crystal  case  method  result
gas-phase ligand exchange between In(CH₃)₃ and BCl₃ to form In(CH₃)₂Cl and BCl₂CH₃  -  ωB97X-D3(BJ)  In–C bond distance (reacting bond, first reactant) 2.15 Å; BO_Mayer(In–C) of the reacting bond in reactant 1 1.03; Hirshfeld atomic charge on indium in reactant 1 0.60 e; B–Cl bond length (reacting bond, second reactant) 1.74 Å; Mayer bond order (MBO) of the reactive B–Cl bond in the second reactant 1.33; q_Hirshfeld(B) in reactant 2 0.16 e
gaseous InMeCl  name: chloro(methyl)indium  ωB97X-D3(BJ)  distance between the indium and carbon atoms 2.192 Å; distance between the indium and chlorine atoms 2.366 Å; C–In–Cl interatomic angle 112 °
gaseous InMe2F  name: fluorodimethylindium  ωB97X-D3(BJ)  center–ligand internuclear distance R(In–C) 2.123 Å; distance between the indium and fluorine atoms 1.983 Å; angle between two In–C bonds 143 °; smallest C–In–F bond angle 108 °; maximum C–In–F valence angle 109 °
gaseous In(iBu)3  -  PBE0-D3(BJ)  coordination bond length In-C, central atom to ligand 2.190 Å; q(In) of the central atom, IAO 0.87 e; q(In) of the central atom from Bader analysis 1.20 e
gaseous [InMe2(OiPr)]2  -  PBE0-D3(BJ)  coordination bond length In-C, central atom to ligand 2.147 Å; coordination bond length In-O, central atom to ligand 2.174 Å; q(In) of the central atom, IAO 1.05 e; q(In) of the central atom from Bader analysis 1.47 e; d(M···M), M = central atom 3.359 Å
gaseous InMe(OH)⁺  singlet, cation of: hydroxo(methyl)indium  ωB97X-D3(BJ)  distance between the indium and carbon atoms 2.073 Å; distance between the indium and oxygen atoms 1.893 Å; C–In–O interatomic angle 174 °
gaseous InMe2(NiPr2)⁻  doublet, anion of: (diisopropylamido)dimethylindium  ωB97X-D3(BJ)  center–ligand internuclear distance R(In–C) 2.224 Å; distance between the indium and nitrogen atoms 2.146 Å; angle between two In–C bonds 111 °; smallest C–In–N bond angle 102 °; maximum C–In–N valence angle 108 °
gaseous InMe(NHMe)⁺  singlet, cation of: methyl(methylamido)indium  ωB97X-D3(BJ)  center–ligand internuclear distance R(In–C) 2.074 Å; distance between the indium and nitrogen atoms 1.927 Å; C–In–N interatomic angle 180 °